DFT results

wurtzite Al0.67Sc0.33N(0001) thin-film capacitor with its top and bottom W(110) electrodes shorted together, 10 cation planes thick, ordered alloy with zigzag chains of the rarer cation, bcc W strained to fit the film, abrupt single-domain model, at the interface that the polarization points away from | r2SCAN+rVV10 (remark: not checked against measurements) | areal density of N(film)–W(electrode) contacts: 18.1 per nm² | shortest distance from a film nitrogen atom to an electrode tungsten atom: 2.06 Å | average length of interfacial contacts between N atoms of the film and W atoms of the electrode: 2.31 Å | areal density of Al(film)–W(electrode) contacts: 18.1 per nm² | shortest distance from a film aluminum atom to an electrode tungsten atom: 2.68 Å | average length of interfacial contacts between Al atoms of the film and W atoms of the electrode: 3.05 Å